When orthorhombic Er-Pd-Al compound ErPdAl (space group Pnma, orthorhombic) is calculated with r2SCAN meta-GGA, the colour parameter L* is 81, the redness (a*) is -1, the CIE b* is 3 and the C* (CIELAB color) is 3. When ScTiZn2 (space group P4/mmm) is calculated with r2SCAN meta-GGA, the colour parameter L* is 76, the redness (a*) is 0.00, the CIE b* is 1 and the C* (CIELAB color) is 1. We ran r2SCAN meta-GGA on monoclinic scandium iridium gallium germanide Sc2Ir2Ga3Ge (space group Cm, monoclinic) and found that its colour parameter L* is 76, its redness (a*) is 6, its CIE b* is 3 and its C* (CIELAB color) is 7. We ran r2SCAN meta-GGA on orthorhombic Pd-Au compound PdAu (space group Pmma, orthorhombic) and found that its colour parameter L* is 79, its redness (a*) is 2, its CIE b* is 4 and its C* (CIELAB color) is 4.